Simulation summary

formula	system	theory	remark	result
supported Zn_4 cluster on hydroxylated α-Al2O3(0001) at a bridging-OH density of 15.3 nm⁻²	lowest heaped or upright form	r2SCAN+rVV10	-	shortest Zn-Zn bond length in the cluster 2.49 Å; closest contact with a surface O atom 2.06 Å; cluster charge by Bader (QTAIM) partitioning 0.01 e; Σm_Hirshfeld over the cluster atoms (spin only) 0.0 Bohr magnetons; binding energy of the cluster to the surface, relative to the free cluster in the same frozen geometry (positive if bound) 0.96 eV
6-atom Zn cluster on the bare, p(2×2)-reconstructed Ge(100) surface with buckled dimers	lowest heaped or upright form	r2SCAN+rVV10	may include a change of the surface itself; an atom lies within the surface	shortest Zn-Zn bond length in the cluster 2.44 Å; closest contact with a surface Ge atom 2.43 Å; cluster charge by Bader (QTAIM) partitioning 1.43 e; Σm_Hirshfeld over the cluster atoms (spin only) 0.0 Bohr magnetons; binding energy of the cluster to the surface, relative to the free cluster in the same frozen geometry (positive if bound) 7.01 eV
3-atom Zn nucleus on a Cu(111) substrate	lowest heaped or upright form	r2SCAN+rVV10	the heaped form may be barely stable, or a saddle	shortest Zn-Zn bond length in the cluster 2.48 Å; closest contact with a surface Cu atom 2.41 Å; cluster charge by Bader (QTAIM) partitioning 0.36 e; Σm_Hirshfeld over the cluster atoms (spin only) 0.0 Bohr magnetons; binding energy of the cluster to the surface, relative to the free cluster in the same frozen geometry (positive if bound) 3.47 eV
cluster of 4 Zn atoms on Mo(110) precovered with 0.5 ML of O at threefold sites in a (2×1) pattern	lowest flat-lying form	r2SCAN+rVV10	the flat form isn't level	shortest Zn-Zn bond length in the cluster 2.51 Å; closest contact with a surface O atom 2.25 Å; cluster charge by Bader (QTAIM) partitioning 0.69 e; Σm_Hirshfeld over the cluster atoms (spin only) 0.0 Bohr magnetons; binding energy of the cluster to the surface, relative to the free cluster in the same frozen geometry (positive if bound) 4.57 eV